DFT results

Crystal  Theory  Shortest interatomic distance across the interface [Å]
Fm-3m Ag(111) on P3121 GeO2(10-11)  r2SCAN+rVV10  2.24